First-principles data

AlTiN2 (I4_1/amd), Cl bound to the Ti vacancy, nearest neighbours of Cl: 6 N, 3 Ti, 1 Al, one Al displaced from its lattice site to an Ti site / r2SCAN / shortest Cl-N distance 2.19 Å / shortest Cl-Ti distance 2.32 Å / shortest Cl-Al distance 2.67 Å / distance of Cl from the nearest ideal Al site (a vacated one) 0.52 Å